Calculated properties

Compound, Space group, Functional, Mean Bader effective charge Q_B of Li [e], Mean Bader effective charge Q_B of Y [e], Mean Bader effective charge Q_B of Tl [e]
Li2YTl, Fm-3m, r2SCAN, 0.82, 1.31, -2.96